DFT results

Within HSE, substitutional Al in Ge (at the measured lattice, charge -1, Td symmetry) is found to have an average Al–Ge bond length (4 bonds of the defect Al, 64-site supercell, single k-point) of 2.441 angstrom.